Calculated properties

crystal & theory & largest component of the clamped Pockels tensor [pm/V] & maximum n³r (clamped) [pm/V] & clamped (n³r/ε)_max with ε along the field [pm/V] \\
\hline
tetragonal silver mercury iodide & at 0 K, r2SCAN+rVV10 & 14.40 & 172.9 & 19.44 \\